{"formula": "RbTeF5", "sg": "Cmcm", "xc": "r2SCAN", "formation energy [eV/atom]": -2.57}
{"formula": "cubic Rb2ZrF6", "sg": "Fm-3m, No. 225", "xc": "r2SCAN+U", "net spin moment [μB/atom]": 0.00}
{"formula": "orthorhombic VMo", "sg": "Cmmm, No. 65", "xc": "r2SCAN", "ρ [g/cm³]": 8.47, "atomization energy per atom [eV/atom]": 5.25, "density of states at the Fermi energy [per eV per atom]": 0.82}
{"formula": "orthorhombic Cs3LuSb2", "sg": "Ibam, No. 72", "xc": "r2SCAN", "formation energy [eV/atom]": -0.80}